First-principles data

At the r2SCAN meta-GGA level, Ca2MgRh4Ge3 [P-4m2] shows an imaginary part of the interband dielectric function at 0.5 eV of 62, an imaginary part of the interband dielectric function at 0.75 eV of 49, an imaginary part of the interband dielectric function at 1 eV of 34, an imaginary part of the interband dielectric function at 1.25 eV of 30, an imaginary part of the interband dielectric function at 1.5 eV of 22 and an imaginary part of the interband dielectric function at 2 eV of 18.